Simulation summary

Sc3ReC4 (Immm, No. 71) by PBE -> crystal density 6.55 g/cc, decomposition energy ΔEd (compound minus competing phases) 68 meV per atom, cohesive energy Ec 6.88 eV atom⁻¹, DOS at EF 0.18 per eV per atom
InSe (C2/m, No. 12) by r2SCAN -> crystal density 5.64 g/cc, decomposition energy ΔEd (compound minus competing phases) 31 meV per atom, cohesive energy Ec 3.11 eV atom⁻¹; vs observed: InSe (phase not stated): density 5.55 g/cm³
Ac2CuSe (Cmcm) by r2SCAN -> crystal density 8.04 g/cc, cohesive energy Ec 4.46 eV atom⁻¹, DOS at EF 0.688 per eV per atom
Bi2SnTe4 (R-3m, No. 166) by optB86b-vdW -> crystal density 7.38 g/cc, decomposition energy ΔEd (compound minus competing phases) -13 meV per atom; vs observed: density 7.49 g/cm³ (trigonal, calculated from lattice parameters)
CoPtCu2Au7O2 (R3m, No. 160) by r2SCAN+rVV10 -> crystal density 15.95 g/cc, decomposition energy ΔEd (compound minus competing phases) 41 meV per atom, cohesive energy Ec 4.32 eV atom⁻¹, DOS at EF 0.25 per eV per atom
RbB2F7 (Cm) by r2SCAN+rVV10 -> crystal density 2.91 g/cc, decomposition energy ΔEd (compound minus competing phases) 8 meV per atom, cohesive energy Ec 5.13 eV atom⁻¹
ScBe2B2C (I4/mmm, No. 139) by r2SCAN -> crystal density 2.84 g/cc, cohesive energy Ec 5.56 eV atom⁻¹, DOS at EF 0.296 per eV per atom
Chevrel-phase YMo6S8 (R-3, No. 148) by r2SCAN -> crystal density 5.60 g/cc, decomposition energy ΔEd (compound minus competing phases) -29 meV per atom, cohesive energy Ec 5.17 eV atom⁻¹, DOS at EF 0.37 per eV per atom
NaCN (Imm2, No. 44) by r2SCAN+rVV10 -> crystal density 1.75 g/cc, decomposition energy ΔEd (compound minus competing phases) 210 meV per atom, cohesive energy Ec 4.84 eV atom⁻¹; vs observed: NaCN (cubic, NaCl type (NaCN I), Fm-3m): density 1.599 g/cm³ (293 K)
BiSBr (Pmmn), no spin by r2SCAN+rVV10 -> crystal density 5.86 g/cc, cohesive energy Ec 2.96 eV atom⁻¹; vs observed: BiSBr (Pnma): density 6.83 g/cm³ (298 K, X-ray)
CrBO3 (R-3c) by r2SCAN+U+rVV10 -> crystal density 4.27 g/cc, decomposition energy ΔEd (compound minus competing phases) -54 meV per atom
ScFe2 (Fd-3m, No. 227) by r2SCAN -> crystal density 5.96 g/cc, decomposition energy ΔEd (compound minus competing phases) -76 meV per atom, cohesive energy Ec 4.62 eV atom⁻¹, DOS at EF 0.63 per eV per atom
Li2TiHg3 (P4/mmm) by r2SCAN -> crystal density 10.34 g/cc, cohesive energy Ec 1.80 eV atom⁻¹, DOS at EF 0.402 per eV per atom
AgBe2InTe4 (I-4) by r2SCAN -> crystal density 5.64 g/cc, decomposition energy ΔEd (compound minus competing phases) 27 meV per atom, cohesive energy Ec 3.14 eV atom⁻¹
CaB2N2H10 (C2, No. 5) by r2SCAN+rVV10 -> crystal density 1.38 g/cc, decomposition energy ΔEd (compound minus competing phases) 37 meV per atom, cohesive energy Ec 3.68 eV atom⁻¹
Mg4Rh2ZnSn (P4/mmm, No. 123) by r2SCAN+rVV10 -> crystal density 6.09 g/cc, decomposition energy ΔEd (compound minus competing phases) 121 meV per atom, cohesive energy Ec 3.32 eV atom⁻¹, DOS at EF 0.38 per eV per atom